Calculated properties

At the DFT (PBE) level, Co2SbAsS2 (#4) (+1.6% biaxial strain in the (001) plane) (remark: doubtful) shows an electron band mass of 0.59 m_0.
According to DFT (PBE), 24R-silicon carbide (-0.75% uniaxial strain along [11-20]) has an electron band mass of 0.46 m_0. Experimentally, unstrained SiC (α, P63mc) has an electron mass of 0.6 m_e (averaged effective mass).
At the DFT (PBEsol) level, LaScO3 (P3m1) shows an electron band mass of 1.01 m_0.
According to DFT (PBEsol), ordered Ge1.5Sn1.5N4 (#146) has an electron band mass of 0.13 m_0.
At the DFT (PBE) level, W2TeO9 (#65) (+3% shear strain between [100] and [001]) (remark: doubtful) shows an electron band mass of 0.26 m_0.
At the DFT (PBE) level, ordered AlAs0.5P0.5 (#160) shows an electron band mass of 0.33 m_0.
According to DFT (PBEsol), MgZnAl4O8 (#216) (+0.75% biaxial strain in the (111) plane) has an electron band mass of 0.35 m_0.
According to DFT (PBE), NaLi2F3 (#139) has an electron band mass of 0.72 m_0.
At the WC level, ordered Mg0.75Zn0.25Se (#156) shows an electron band mass of 0.16 m_0.
According to GFN1-xTB (tight binding), SnSi5C6 (#156) (-4.5% biaxial strain in the (0001) plane, other dimensions held) has an electron band mass of 0.99 m_0.
At the DFT (PBEsol) level, InGa2AlO6 (#146) shows an electron band mass of 0.23 m_0.
At the r²SCAN+D4 level, Ga2AlBAs4 (#25) (remark: doubtful) shows an electron band mass of 0.20 m_0.
At the DFT (PBEsol) level, BaPbZrHfO6 (#47) (remark: doubtful) shows an electron band mass of 0.64 m_0.
At the revPBE+D3(BJ) level, BaSr3Si4N8 (Cm) (-1.5% biaxial strain in the (001) plane) shows an electron band mass of 2.25 m_0.
According to DFT (PBEsol), boron arsenide (BAs) (#216) (on the lattice of BP) has an electron band mass of 0.28 m_0.
At the mBJ level, CSiO4 (#109) (+2.4% uniaxial strain along [110]) shows an electron band mass of 0.49 m_0.
According to DFT (PBE), ordered Al0.75Ga0.25N (#156) (+1.5% shear strain between [1-100] and [0001]) has an electron band mass of 0.27 m_0.
According to DFT-LDA, CaZn2P2 (#164) (+2% biaxial strain in the (0001) plane) has an electron band mass of 0.31 m_0.
According to PBE+D3(BJ), Al4Te2SeS (#156) has an electron band mass of 0.44 m_0.
At the DFT-LDA level, ordered GeSe0.25S0.75 (#6) shows an electron band mass of 0.25 m_0.
According to DFT (PBEsol), AuLi2AsS4 (#111) (remark: doubtful: the gap is so narrow that the bands may be inverted) has an electron band mass of 0.51 m_0.
According to DFT-LDA, ordered PbS0.25Se0.75 (#187) has an electron band mass of 0.24 m_0.
At the optB88-vdW level, CdZn5S3Se3 (#156) (+2.25% shear strain between [1-100] and [11-20]) shows an electron band mass of 0.11 m_0.
At the PBE+D3(BJ) level, ordered Sb2Se1.5S1.5 (#31) (-0.8% biaxial strain in the (010) plane) shows an electron band mass of 0.43 m_0.
According to r²SCAN+D3(BJ), hafnium disulphide (HfS2) (#164) (on the lattice of HfSe2) has an electron band mass of 0.76 m_0.
At the LAK level, ordered PbS0.5Se0.5 (#115) shows an electron band mass of 0.44 m_0.
According to r2SCAN meta-GGA, La3ScO6 (R3) has an electron band mass of 0.86 m_0.
At the GLLB-SC level, W3MoS2Se6 (#156) (remark: doubtful) shows an electron band mass of 0.74 m_0.
According to LAK, double perovskite Cs2AgAsCl6 has an electron band mass of 0.37 m_0.
At the DFT (PBE) level, ordered Ga0.8Al0.2P (#8) (-1% biaxial strain in the (001) plane) (remark: doubtful) shows an electron band mass of 0.33 m_0.
At the DFT (PBEsol) level, ordered In0.5Ga1.5O3 (#146) (+2.4% biaxial strain in the (0001) plane, other dimensions held) shows an electron band mass of 0.17 m_0.
At the DFT (PBE) level, KTO (KTaO3) (#221) (-3% biaxial strain in the (001) plane, other dimensions held) shows an electron band mass of 0.39 m_0. Measurements on KTaO3 (Pm-3m) find an electron mass of 0.5 m_e (density-of-states, degenerate n-type, Schottky barrier tunnelling).